Zr6N (space group C2/m), phosphorus replacing nitrogen, 1 in every 4 substituted / PBEsol / D(E) averaged from about 0.4 eV below to about 0.4 eV above EF: 0.978 states/eV per atom
Zn3Pt2Pd2Mn (space group Pmmm) / r²SCAN+rVV10 / D(E) averaged from about 0.4 eV below to about 0.4 eV above EF: 0.226 states/eV per atom / spin polarisation in the vicinity of the Fermi level: -10.21 % / maximum local spin moment: 4.206 μB / excess enthalpy over a mechanical mixture of Pmmm MnPd4Zn3 and Pmmm MnPt4Zn3: -4.273 meV atom⁻¹
Ti3PtC2 (space group P63/mmc) / HSE06 / D(E) averaged from about 0.4 eV below to about 0.4 eV above EF: 0.403 states/eV per atom
Y8As4P3S (space group R-3m), neutral Y vacancy (next to 3 As, 2 P and 1 S), 32-atom cell / r2SCAN / D(E) averaged from about 0.4 eV below to about 0.4 eV above EF: 0.201 states/eV per atom